| crystal | case | theory | remark | result |
|---|---|---|---|---|
| polar orthorhombic (Pca21) ZrO2 with Ta on 12.5% of the cation sites and N on 6.25% of the anion sites | stress-free, one quasi-random Zr28Ta4O60N4 cell, single domain, axis 1 the long one and 3 along the polarization as counted from fluorite | DFT-PBEsol | not checked against measurements | elastic constant C11 372 GPa; elastic constant C22 386 GPa; elastic constant C33 383 GPa; elastic constant C23 133 GPa; elastic constant C13 115 GPa; elastic constant C12 145 GPa |
| the gas-phase dissociation n-C3F7I⁺ → n-C3F7 + I⁺ | parent molecule: heptafluoro-1-iodopropane | ωB97M-V//ωB97X-D3(BJ) | not checked against measurements | dissociation energy at 0 K 2.43 eV |